DFT results

crystal; case; method; remark; ¹⁷O quadrupolar coupling constant C_Q [MHz]; electric field gradient asymmetry parameter
amorphous InGaZnO₄ (a-InGaZnO₄); "O atom (bonded to 1 In, 1 Ga and 1 Zn; 3.19 Å from the defect) at an O vacancy holding one H (charge -1; as H on metal; the missing O was bonded to 2 In and 2 Zn; nearest metals In at 2.0 Å, Zn at 2.0 Å, In at 2.5 Å, Zn at 2.8 Å and Ga at 3.6 Å)"; r2SCAN meta-GGA; "such values missed their lab check; a learned potential made the glass; it may ionize in a larger cell; metals trap two of the electrons, and in HSE06 such forms are almost never as stable as charge +1"; 4.98; 0.79